Simulation summary

Compound; System; Method; Remark; Isotropic 17O hyperfine parameter at the most spin-polarized atom in charge state +1 [MHz]
Ga vacancy plus added H near the amorphous Al2O3/amorphous InGa3Zn2O8 interface; at a depth of 2.2 Å in amorphous InGa3Zn2O8 from interface 1; HSE06; "one site in one model; this method missed its lab check"; -51.1